Calculated properties

The Sc_Si-Fᵢ associate in 4H-carborundum (space group P6₃mc) (4H polytype, charge +1, spin 1/2, on the quasi-cubic site of Si, about Cs symmetry, nucleus: Si with 4 C at 1.87 to 1.89 Å, 1.87 Å from the atom with the most spin, mean of 2 alike) was studied in HSE, where its net unpaired spin inside the atomic Voronoi polyhedron equals -0.001 electrons, its Ns↑ − Ns↓ in the atom's PAW sphere equals -0.003 electrons, its local p-channel spin population (PAW-sphere projection) equals -0.007 electrons and its atomic d spin population ρd (PAW sphere) equals 0.007 electrons. Within r2SCAN on HSE06 geometries, the point defect Mnᵢ in zinc-blende SiGe (an ordered alloy, charge +1, spin 2, about C3v symmetry, nucleus: Ge with 4 Si at 2.39 to 2.47 Å and 1 Mn at 2.83 Å, 2.83 Å from the atom with the most spin, mean of 3 alike) is found to have a net unpaired spin inside the atomic Voronoi polyhedron of -0.012 electrons. Nb on Hf's site next to S on O's site in monoclinic HfO2 (space group P21/c) (charge 0, spin 1/2, on the O site with 3 Hf at a mean 2.08 Å, about C1 symmetry, nucleus: Hf with 6 O at 2.04 to 2.34 Å and 1 S at 2.38 Å, 4.41 Å from the atom with the most spin) was studied in DD-PBE0 on HSE06 geometries, where its net unpaired spin inside the atomic Voronoi polyhedron equals 0.009 electrons. Within r2SCAN on HSE06 geometries, N on As's site next to O on As's site in zinc-blende GaAs (space group F-43m) (charge 0, spin 1/2, about Cs symmetry, nucleus: Ga with 4 As at 2.45 to 2.46 Å, 4.06 Å from the atom with the most spin, mean of 2 alike) (remark: this charge is never the stable one) is found to have a net unpaired spin inside the atomic Voronoi polyhedron of 0.022 electrons. Within r2SCAN on HSE06 geometries, the O_P-Si_Ga associate in zinc-blende gallium monophosphide (space group F4̄3m) (charge -1, spin 1/2, about C1 symmetry, nucleus: Ga with 3 P at 2.42 to 2.57 Å and 1 Ga at 2.81 Å, 2.81 Å from the atom with the most spin) (remark: this charge is never the stable one) is found to have a net unpaired spin inside the atomic Voronoi polyhedron of 0.162 electrons. The Mn_Ga-Zn_Ga associate in hexagonal gallium mononitride (charge -1, spin 2, about Cs symmetry, nucleus: Mn with 4 N at 1.89 to 2.01 Å, part of the defect and with the most spin) was studied in DD-PBE0 on HSE06 geometries, where its net unpaired spin inside the atomic Voronoi polyhedron equals 3.772 electrons. Within HSE, C on O's site next to Ta on Hf's site in HfZrO4 (space group Pc) (polar orthorhombic phase, Hf and Zr in alternate (001) planes, charge 0, spin 1/2, on the O site with 2 Hf and 1 Zr at a mean 2.11 Å, about C1 symmetry, nucleus: Hf with 6 O at 2.05 to 2.25 Å and 1 C at 2.23 Å, 2.23 Å from the atom with the most spin) (remark: this charge is never the stable one) is found to have a net unpaired spin inside the atomic Voronoi polyhedron of 0.004 electrons and an atomic d spin population ρd (PAW sphere) of 0.001 electrons. Within PBEsol on HSE06 geometries, the point defect Cu_La in A-type lanthanum sesquioxide (charge +2, spin 1, about C1 symmetry, nucleus: Cu with 4 O at 1.84 to 1.88 Å and 2 La at 3.21 to 3.22 Å, part of the defect, 3.66 Å from the atom with the most spin) (remark: a lower, rearranged state exists) is found to have a net unpaired spin inside the atomic Voronoi polyhedron of 0.017 electrons.